| Crystal | System | Functional | Remark | Thickness below which it is more stable than the wurtzite (P63mc) phase (at that phase's density) [nm] |
|---|---|---|---|---|
| free film of body-centred tetragonal (P42/mnm) GaN | bare, from bulk and surface energies alone | r²SCAN+rVV10 | this method missed its lab check; rough under about 2 nm | 1.4 |